{"compound": "amorphous InGaZnO4 of low density (4.75 g/cm³)", "system": "O atom (bonded to 2 In and 1 Ga at 1.86 to 2.14 Å), defect-free, quenched sample 1", "method": "DFT-r2SCAN", "remark": "such values missed their lab check; a learned potential made the glass", "quadrupole coupling C_Q of ¹⁷O [MHz]": 5.03, "field-gradient asymmetry η": 0.53}